Computed values

tetragonal TaNbAu8Ag2 in #123, superlattice with 1/1 periodicity by DFT (r2SCAN) => density of states within about 0.4 eV of the Fermi level 0.447 states/eV per atom
tetragonal Pd4AgAuSn2 in #129, superlattice with 2/2 periodicity by DFT (LDA) => density of states within about 0.4 eV of the Fermi level 0.419 states/eV per atom
orthorhombic CaCoAuSiGe in #44, superlattice with 1/1 periodicity by DFT (r2SCAN) => density of states within about 0.4 eV of the Fermi level 0.409 states/eV per atom, spin polarisation near the Fermi level -9.39 %, largest spin moment on one atom 1.519 μB
CdHgSe2 in R-3m by hybrid DFT (HSE06) => density of states within about 0.4 eV of the Fermi level 0.318 states/eV per atom
VRu2Si in Fm-3m by DFT (r2SCAN) (remark: not the ground state) => density of states within about 0.4 eV of the Fermi level 0.567 states/eV per atom, spin polarisation near the Fermi level 89.49 %, largest spin moment on one atom 1.045 μB
monoclinic Ni4In3Sn3 in #10, superlattice with 1/1 periodicity by DFT-PBEsol => density of states within about 0.4 eV of the Fermi level 0.410 states/eV per atom, shear modulus (Hill average) 39.30 GPa, Young's modulus (Hill average) 104.6 GPa, Poisson's ratio (Hill average) 0.331, longitudinal speed of sound in a polycrystal 4.202 km/s, transverse speed of sound in a polycrystal 2.115 km/s
tetragonal Zr4RhFe in #97 by DFT (r2SCAN) => density of states within about 0.4 eV of the Fermi level 0.995 states/eV per atom
Nb3Te in Pm-3n by DFT-PBEsol => density of states within about 0.4 eV of the Fermi level 0.512 states/eV per atom